First-principles data

Co/Pt(100) (single adatom) / r2SCAN+rVV10 (remark: this method missed its lab check on barriers) / adatom migration barrier for hopping in the most favourable direction: 1.049 eV / barrier for replacement of a surface-layer atom by the adatom (exchange process): 0.690 eV